Simulation summary

hexagonal TiNiSi (space group P63mc) | DFT-PBEsol (remark: doubtful) | electrical resistivity at 300 K: 37 μΩ-cm
tetragonal Au5Al (space group P4/mmm), on the lattice of Pt5Al | DFT-r2SCAN | electrical resistivity at 300 K: 4 μΩ-cm
ZrTiSi (space group P-62m) | DFT-r2SCAN | electrical resistivity at 300 K: 36 μΩ-cm
Mo2Ru3Ag2Rh (space group Amm2) | DFT-r2SCAN | electrical resistivity at 300 K: 30 μΩ-cm
HfMoGa (space group I4mm) | DFT-PBEsol | electrical resistivity at 300 K: 60 μΩ-cm
hexagonal Zr4AuGaN2 (space group P-6m2) | DFT-PBEsol | electrical resistivity at 300 K: 51 μΩ-cm
monoclinic ordered W0.5Mo0.5 (space group C2/m), on the lattice of TaMo | DFT-r2SCAN | electrical resistivity at 300 K: 7 μΩ-cm
orthorhombic LuHfZr2 (space group Cmmm) | DFT-PBEsol | electrical resistivity at 300 K: 47 μΩ-cm
HfTaN (space group P3m1), on the lattice of HfZrN | DFT-PBEsol | electrical resistivity at 300 K: 34 μΩ-cm
Hf2CN (space group P4/nmm) | DFT-PBEsol | electrical resistivity at 300 K: 12 μΩ-cm
tetragonal SrPt3P (space group I4mm), on the lattice of CaPt3P | DFT-PBEsol | electrical resistivity at 300 K: 39 μΩ-cm
Pd (space group Fm-3m) | DFT-PBEsol | electrical resistivity at 300 K: 8 μΩ-cm [experiment: resistivity = 10.8 μΩ cm (bulk value)]
tetragonal ZrMo5Ge2 (space group P-4m2) | DFT-PBEsol | electrical resistivity at 300 K: 27 μΩ-cm
orthorhombic TaVW2 (space group Imm2), on the lattice of TaNbW2 | DFT-PBEsol | electrical resistivity at 300 K: 11 μΩ-cm
hexagonal PtAg3 (space group P63/mmc) | DFT-r2SCAN | electrical resistivity at 300 K: 3 μΩ-cm
orthorhombic Sc4As3Se (space group Cmmm), on the lattice of Sc4As3S | DFT-r2SCAN | electrical resistivity at 300 K: 15 μΩ-cm